DFT results

When a (100) superlattice of rutile TiO2 and ZrO2 (1 and 3 cation planes in turn, stress-free, space group P2, the ideal rutile cell's axes) is calculated with r²SCAN+rVV10 (remark: not checked against measurements), the lattice constant a is 4.783 Å, the lattice constant b is 4.779 Å, the lattice constant c is 3.220 Å, the volume per formula unit is 36.80 Å³ and the largest deviation of a cell angle from 90° is 1.0 degrees.